Computed values

compound  space group  case  functional  remark  result  experimental value
Hf2Ti2CN3  Cm  +0.8% (001) biaxial strain  PBEsol  -  computed band gap 0.0 eV  -
LaPrZn6Si4  P6/mmm  +1.2% biaxial strain in the (0001) plane  PBEsol  -  volume 18 Å³ per atom  -
HfZr4O10  I4/m  -1.5% (001) biaxial strain  LDA  -  mean electron mass 0.70 electron masses  -
CdZn5O6  Cm  -4.5% (010) biaxial strain  PBE  -  volume 13 Å³ per atom  -
TiBiFe2O6  R3  under uniaxial strain of +2.4% in the [1-100] direction  HSE06  not the ground state  largest spin moment on one atom 3.926 μB  -
SiGe  Pmna  -  PBEsol  doubtful  mean electron mass 0.26 electron masses  -
GaSbO4  P3121  -  PBE0@PBE  -  computed smallest direct gap 4.644 eV  -
Al3GaP4  Cm  under uniaxial strain of +2.4% in the [010] direction  PBEsol  -  computed smallest direct gap 1.427 eV  -
AlGaP2  P-4m2  under uniaxial strain of -2.25% in the [110] direction  GFN1-xTB (tight binding)  -  energy relative to the unstrained cell 2.351 meV/atom; uniaxial stress, positive in tension -1.505 GPa  -
hcp Ag  P6_3/mmc  -  GFN1-xTB (tight binding)  without LO-TO splitting  top optical phonon 163 cm⁻¹  -
CaSO4  F-43m  under uniaxial strain of -1% in the [111] direction  PBE  doubtful  hole mass (harmonic mean over directions) 3.935 m_e  -
Al2AsP  R3m  -  mBJ  -  computed smallest direct gap 2.870 eV  -
MgSiO3  R32  uniaxially strained by +2.4% along [1-100], zero transverse strain  PBEsol+D3  -  computed smallest direct gap 4.682 eV  unstrained MgSiO3 (enstatite, Pbca): band gap = 8.8 eV (300 K, normal-incidence specular reflectance)
AgGaSSe  Pm  -2.25% equibiaxial strain in (010), other strain components zero  PBE+D3(BJ)  -  mean in-plane stress, positive in tension -4.457 GPa  -
Hg2SeTe  P-4m2  -4.5% uniaxial strain along [001], other dimensions held  MACE-MPA-0 (machine-learned potential)  without LO-TO splitting  top optical phonon 140 cm⁻¹  -
Pt3NiGeSi3  Pm  -  PET-OMat-S (machine-learned potential)  -  shear modulus (Hill average) 59.06 GPa; Young's modulus (Hill average) 157.6 GPa; Poisson's ratio (Hill average) 0.334; longitudinal speed of sound in a polycrystal 4.619 km/s; transverse speed of sound in a polycrystal 2.304 km/s; elastic Debye temperature 312.5 K  -
Mn2FeCo  P4/mmm  under uniaxial strain of -2% in the [001] direction  PBEsol  -  volume 11 Å³ per atom  -
CdPbS2  P4/mmm  -  PET-OMat-S (machine-learned potential)  -  energy of formation -0.5 eV per atom  -
RbLiF2  C2/c  uniaxially strained by +2% along [100], zero transverse strain  HSE06@PBE  -  computed smallest direct gap 8.535 eV  -
NiZn5O6  P3m1  +2% (0001) biaxial strain  CHGNet 0.3.0 (machine-learned potential)  -  volume 13 Å³ per atom  -
TaNbO5  P2_1/m  -  HSE06  -  computed smallest direct gap 4.336 eV  -
Mn2PtNi5  P4/mmm  -  AM05  -  volume 11 Å³ per atom  -
InAlO3  R3c  +4.5% (11-20) biaxial strain  HSE06  -  computed band gap 3.8 eV  -
MgZnGaAl3O8  R3m  -0.8% (0001) biaxial strain  PBEsol  -  volume 10 Å³ per atom  -